formula, symmetry, method, remark, ΔE_mix vs. R-3c Mo2O3 and R-3c W2O3 [meV/atom]
ordered Mo0.5W1.5O3, R3, LDA, doubtful: it includes the strain energy of another functional's geometry, -5.459